1. Bi2Sb2SeS3Te2, neutral Te-site vacancy (V_Te) (next to 2 Bi and 4 Sb) in a sheet, 20-atom cell: WC (remark: doubtful) total spin moment per cell 0.203 μB, largest on-site spin moment 0.031 μB